## CuCdAsO5H (space group Pnma)
r2SCAN shifted to the HSE06 gap results
index of refraction along a at a wavelength of 589 nm: 1.89
refractive index n along [010] at λ = 589 nm: 1.92
n (E ∥ c, λ = 589 nm): 1.89

## TiYSbO6 (space group P312)
DFT (r2SCAN) results
bulk elastic modulus: 162 GPa

## Y6C2PTe3 (space group C2/m)
DFT (r2SCAN) results
absorptive part of the interband relative permittivity at 3 eV: 7.4
absorptive part of the interband relative permittivity at 5 eV: 9.9

## CuMnF6 (space group R-3)
r2SCAN+U results
bulk elastic modulus: 40 GPa

## Ba3Ag2Ge2 (barium silver germanide) (space group C2/m)
DFT (r2SCAN) results
σ_abs/V for a small spherical nanoparticle in water at λ = 400–700 nm: 21 μm²/μm³
σ_abs/V for a small spherical nanoparticle in water at λ = 700–1350 nm: 7.3 μm²/μm³

## 6H-perovskite Ru2InBa3O9, recoil-free γ-ray resonance absorption by ruthenium-99
DFT (r2SCAN) results
chemical isomer shift of Ru relative to ruthenium metal: -0.11 mm/s
Mössbauer quadrupole coupling of ruthenium: -0.71 mm/s
ruthenium electric field gradient (Vzz): -9.15 ×10²¹ V/m²
EFG asymmetry parameter η at the Ru site: 0.00

## FeAg2TeO6 (space group R-3)
r2SCAN+U results
local magnetic moment on Ag: 0.22 Bohr magnetons
local magnetic moment on Fe: 4.04 Bohr magnetons
local magnetic moment on O: 0.19 Bohr magnetons

## Cr2Ta2O11 (chromium tantalum oxide) (space group R-3m)
r2SCAN+rVV10 results
energy spacing of the two uppermost valence bands: 0.00 eV